Calculated properties

## Ta2CoAu in P4mm
r2SCAN results
Ta 5d projected DOS at the Fermi level (states/eV per Ta atom): 0.42
Co 3d projected DOS at the Fermi level (states/eV per Co atom): 0.30
Au 5d projected DOS at the Fermi level (states/eV per Au atom): 0.061

## TiRhIr2 intermetallic in P4/mmm
r2SCAN results
ratio of absorption cross-section to particle volume for a small sphere suspended in water at wavelengths of 400 to 700 nm: 5.7 μm²/μm³
ratio of absorption cross-section to particle volume for a small sphere suspended in water at wavelengths of 700 to 1350 nm: 3.8 μm²/μm³

## barium lanthanum silver oxide Ba2LaAg3O6 in P4/mmm
HSE06 results
calculated energy band gap: 0.00 eV

## ErCr2Si2 in I4/mmm
r2SCAN results
Drude plasma energy ħΩ_p: 3.10 eV
RMS Fermi velocity: 3.69 ×10⁵ m/s
product of resistivity and mean free path: 20.8 ×10⁻¹⁶ Ω m²
minimum plasma frequency: 2.65 eV
ħω_p (max): 3.30 eV
best-axis ρλ: 18.9 ×10⁻¹⁶ Ω m²

## BaAuSn4 intermetallic in Cmcm
r2SCAN results
CIE L*: 84
CIE a*: -2
CIE b*: 0.00
chroma C*: 2

## lanthanum silver indium fluoride LaAg2InF8 in P2/m
r2SCAN results
effective mass of holes in the c direction: 4.7 m0
hole effective mass along the b axis: 23 m0

## barium thorium neptunium nitride BaTh2NpN5 in Immm
HSE06 results
calculated energy band gap: 1.53 eV

## Sr2Ca3Sn4 intermetallic in P21/c
r2SCAN results
total DOS at the Fermi energy calculated with SOC: 0.75 per eV per atom